{"compound": "spinel dicobalt silicate", "system": "+1.6% biaxial strain in the (110) plane", "method": "r2SCAN meta-GGA", "calculated bandgap [eV]": 0.00}
{"compound": "F6LaLu", "space_group": "P2/m, monoclinic", "method": "PBE0", "calculated bandgap [eV]": 9.92}